Simulation summary

Experiment gives GeSb2Te4 (stable, layered, R-3m) a density of 6.467 g/cm³ (calculated from lattice parameters).
Q: What does DFT-PBE give for GeSb2Te4 [I-4m2]?
A: The theoretical density is 6.091 g/cm3, the mean nearest-neighbour (NN) spacing is 3.021 Å, the lattice parameter a is 6.101 Å, the c lattice constant is 12.11 Å and the average Te-site bond length (first coordination sphere) is 3.049 Å.

Q: What does DFT-PBEsol give for K₂BiNbO₆ [Fm3̄m, cubic]?
A: The longitudinal sound velocity vl (polycrystalline) is 6.897 km/s, the transverse wave speed cT in a polycrystalline solid is 4.088 km/s and the Debye temperature (elastic) is 565.6 K.

Q: What does DFT-PBEsol give for CoRhAl [P3m1, trigonal]?
A: The V/N is 12.6 Å3/atom.

Task: estimate the rev-vdW-DF2 result for Pb₂BiNbO₆ [Pmm2, orthorhombic] (under an applied pressure of 4 GPa).
Answer: effective mass of electrons 0.48 m_e

Task: estimate the MACE-MPA-0 (machine-learned potential) result for SnSiO4 [P21] (-1.5% uniaxial strain along [001]).
Answer: V/N 18.6 Å3/atom

Q: What does DFT (LDA) give for WTi₃N₄ [P3̄m1, trigonal]?
A: The theoretical density is 8.400 g/cm3, the mean nearest-neighbour (NN) spacing is 2.115 Å, the lattice parameter a is 2.864 Å, the c lattice constant is 10.67 Å and the average of the 6 shortest interatomic distances from the Ti site is 2.109 Å.

Task: estimate the RPBE result for chromium orthoniobate [Cmmm, orthorhombic].
Answer: total magnetic moment per atom 0.50 Bohr magnetons per atom

Task: estimate the DFT-PBEsol result for Li₇NbO₆ [R3, rhombohedral].
Answer: calculated lowest direct band-gap energy E_dir 4.053 eV

Q: What does PET-OMAD-S+D3(BJ) (machine-learned potential) give for Si₂GeO₆ [C222, orthorhombic] (biaxially strained by +2% in the (001) plane)?
A: The V/N is 14.7 Å3/atom.

Q: What does SevenNet-0 (machine-learned potential) give for WAl₄ [I4/m, tetragonal] (biaxially strained by -2.4% in the (100) plane)?
A: The V/N is 15.1 Å3/atom.

Task: estimate the SevenNet-l3i5 (machine-learned potential) result for In₃AlO₆ [R3, rhombohedral] (biaxially strained by +1.6% in the (0001) plane).
Answer: V/N 12.2 Å3/atom

Task: estimate the DFT (LDA) result for Ge₇Si₃ [R3m, rhombohedral] (under an applied pressure of 2 GPa).
Answer: V/N 20.6 Å3/atom